Calculated properties

1. α-quartz SiO2(0001) surface with 9.7 F atoms/nm², etch step (*O)SiF3 + CF4(g) → *OCF3 + SiF4(g) (CF4 breaking the last Si-O back bond; once the site has reacted with 1 HF), computational cell spanning 1.44 nm² in the surface plane: rev-vdW-DF2//r2SCAN+rVV10 (remark: not checked against measurements) adsorption energy of the pre-reaction complex (negative if exothermic) -0.15 eV, relative energy of the separated products (separated reactants = 0) 0.05 eV, reaction energy from separated reactants to adsorbed products -0.12 eV, desorption energy of the gas-phase product 0.17 eV